Formula & Case & Theory & Remark & Isotropic ⁶¹Ni hyperfine interaction [MHz] \\
\hline
m-HfO$_2$ & nickel interstitial, charge -1, spin 1/2, about C1 symmetry, nucleus: Ni with 3 O at 1.94 to 2.14 Å and 5 Hf at 2.56 to 2.71 Å, part of the defect and with the most spin & HSE06 & transition-metal guests' couplings missed their lab check; this charge is never the stable one; much of the isotropic part may be the PAW potential's error; the orbital term is left out, and may be large & -97.2 \\